Compound & Space group & System & Method & Average distance between the defect Si atom and 2 neighboring O atoms [Å] \\
\hline
monoclinic HfO2 & P21/c & nearest-neighbor S_O–Si_Hf pair, C1-symmetric defect at the 4-fold O site, q = 0 & RPBE at r²SCAN's lattice & 1.696 \\